First-principles data

TiNb2Ir9 in P4/mmm
functional: r2SCAN
imaginary part of the interband dielectric function at 3 eV: 40
imaginary part of the interband dielectric function at 5 eV: 12

MnCu4Ga in Cmmm
functional: r2SCAN
imaginary part of the interband dielectric function at 0.5 eV: 33
imaginary part of the interband dielectric function at 0.75 eV: 20
imaginary part of the interband dielectric function at 1 eV: 19
imaginary part of the interband dielectric function at 1.25 eV: 16
imaginary part of the interband dielectric function at 1.5 eV: 17
imaginary part of the interband dielectric function at 2 eV: 13

LaSi3 in P63/mmc
functional: r2SCAN
imaginary part of the interband dielectric function at 3 eV: 16
imaginary part of the interband dielectric function at 5 eV: 8.5

ordered CuGeAs0.5P1.5 in C2
functional: r2SCAN
imaginary part of the interband dielectric function at 0.5 eV: 36
imaginary part of the interband dielectric function at 0.75 eV: 20
imaginary part of the interband dielectric function at 1 eV: 14
imaginary part of the interband dielectric function at 1.25 eV: 8.7
imaginary part of the interband dielectric function at 1.5 eV: 8.3
imaginary part of the interband dielectric function at 2 eV: 2.6

La5ZnSe4 in I4/mmm
functional: r²SCAN+rVV10
imaginary part of the interband dielectric function at 0.5 eV: 53
imaginary part of the interband dielectric function at 0.75 eV: 36
imaginary part of the interband dielectric function at 1 eV: 28
imaginary part of the interband dielectric function at 1.25 eV: 14
imaginary part of the interband dielectric function at 1.5 eV: 7.7
imaginary part of the interband dielectric function at 2 eV: 5.6

Ga3Al5 in Fmmm
functional: r2SCAN
imaginary part of the interband dielectric function at 3 eV: 5.1
imaginary part of the interband dielectric function at 5 eV: 1.0

BaIrCuGa2 in P4/mmm
functional: r2SCAN
imaginary part of the interband dielectric function at 3 eV: 16
imaginary part of the interband dielectric function at 5 eV: 9.9

PtAuBi6 in R-3
functional: r²SCAN+rVV10
imaginary part of the interband dielectric function at 3 eV: 13
imaginary part of the interband dielectric function at 5 eV: 5.0

La2Pd17 in R-3m
functional: r2SCAN
imaginary part of the interband dielectric function at 3 eV: 14
imaginary part of the interband dielectric function at 5 eV: 5.9

BaLaPt2 in R-3m
functional: r2SCAN
imaginary part of the interband dielectric function at 3 eV: 14
imaginary part of the interband dielectric function at 5 eV: 4.9

BaScP in P4/nmm
functional: r²SCAN+rVV10
imaginary part of the interband dielectric function at 3 eV: 6.8
imaginary part of the interband dielectric function at 5 eV: 6.6

Ca3BiP in P2/m
functional: r²SCAN+rVV10
imaginary part of the interband dielectric function at 0.5 eV: 0.15
imaginary part of the interband dielectric function at 0.75 eV: 0.33
imaginary part of the interband dielectric function at 1 eV: 0.44
imaginary part of the interband dielectric function at 1.25 eV: 1.5
imaginary part of the interband dielectric function at 1.5 eV: 2.5
imaginary part of the interband dielectric function at 2 eV: 6.5

MnNi6As in P4/mmm
functional: r2SCAN
imaginary part of the interband dielectric function at 3 eV: 15
imaginary part of the interband dielectric function at 5 eV: 7.3

CoNi in C2/m
functional: r2SCAN
imaginary part of the interband dielectric function at 0.5 eV: 60
imaginary part of the interband dielectric function at 0.75 eV: 50
imaginary part of the interband dielectric function at 1 eV: 39
imaginary part of the interband dielectric function at 1.25 eV: 29
imaginary part of the interband dielectric function at 1.5 eV: 24
imaginary part of the interband dielectric function at 2 eV: 20

TiGaSb in P4/nmm
functional: r2SCAN
imaginary part of the interband dielectric function at 3 eV: 23
imaginary part of the interband dielectric function at 5 eV: 12

Mg2GaSn3 in P4/mmm
functional: r2SCAN
imaginary part of the interband dielectric function at 3 eV: 9.7
imaginary part of the interband dielectric function at 5 eV: 2.1